compound & space group & system & method & remark & result & experimental value \\
\hline
CuPt-type In$_{0.5}$Ga$_{0.5}$As (11$\bar{2}$0) surface & - & film 10.4 angstroms in thickness & r2SCAN meta-GGA & - & conduction band minimum below the vacuum level 4.1 eV & - \\
Na2ZnSnO4 & C2/m & - & HSE06@PBE & - & theoretical smallest valence-to-conduction band gap at the same k-point 3.538 eV & - \\
pyrite-type CdS$_{2}$ & Pa$\bar{3}$ & Cl-for-S substitution (Cl$_{\mathrm{S}}$), 12.5% Cl substitution & DFT (PBEsol) & doubtful: the moment doesn't fit the electron count, so bands are partly filled on this k-mesh & net spin magnetic moment per cell 0.656 μB; largest local magnetic moment (spin contribution) 0.263 μB & - \\
MoIr (11$\bar{2}$0) surface & P$\bar{6}$m2 & film 9.6 angstroms in thickness & DFT (PBEsol) & - & work function 4.6 eV & - \\
HfTiN2 & C2/m & - & r2SCAN meta-GGA & - & N(E) within ~0.4 eV of E$_{F}$ 0.383 states/eV per atom & - \\
InGaS2 & R3m & sheet, 2 layers & DFT-LDA & doubtful & ionization potential (IP) 6.4 eV & - \\
cubic SrTiO3 & Pm-3m & neutral Sr vacancy, 40-atom cell, from the pure elements & TPSS & doubtful: it includes the strain energy of another functional's geometry & ΔE$_{f}$ 8.8 eV & - \\
TiNbGe$_{4}$ (110) surface & F222 & film 6.6 angstroms in thickness & MACE-MPA-0 (machine-learned potential) & - & surface energy σ 1.5 J/m^2 & - \\
Li$_{2}$GaAlTe$_{4}$ & I$\bar{4}$ & neutral Al-site vacancy (V$_{\mathrm{Al}}$), vs. pure elements, 32 atoms/cell & PET-OMat-S (machine-learned potential) & - & ΔE$_{f}$ 2.9 eV & - \\
orthorhombic NiGe & Pnma & (100) surface, 10.6 Å film & DFT (PBE) & doubtful: it includes the strain energy of another functional's geometry & surface energy σ 1.7 J/m^2 & - \\
omega-phase Ti (10$\bar{1}$0) surface & - & film 16.7 angstroms in thickness & EAM (force field) & - & surface energy σ 1.3 J/m^2 & Ti (P63/mmc): mean surface energy 1.7 J/m² \\
bcc Fe & Im-3m & (111) surface, 4.8 Å film & DFT (PBEsol) & - & magnetization M 2.6 μB per atom & - \\
ordered WGe$_{0.25}$Si$_{1.75}$ & Amm2 & neutral Si-site vacancy (V$_{\mathrm{Si}}$) (site 4 of 5), vs. pure elements, 36 atoms/cell & PET-MAD-S 1.6 (machine-learned potential) & - & ΔE$_{f}$ 1.7 eV & - \\
Si$_{5}$C & I$\bar{4}$m2 & - & DFT-LDA & - & N(E) within ~0.4 eV of E$_{F}$ 0.080 states/eV per atom & - \\
Sb$_{2}$As$_{2}$Se$_{3}$Te$_{3}$ & Cm & neutral Te-site vacancy (V$_{\mathrm{Te}}$) (site 1 of 3), vs. pure elements, 30 atoms/cell & PET-OMAD-S+D3(BJ) (machine-learned potential) & - & ΔE$_{f}$ 1.8 eV & - \\
ordered WSe$_{1.5}$S$_{0.5}$ & Cm & 2D slab, N = 2 layers & PET-OMAD-S+D3(BJ) (machine-learned potential) & - & cleavage energy E$_{cl}$ 0.9 J/m^2 & - \\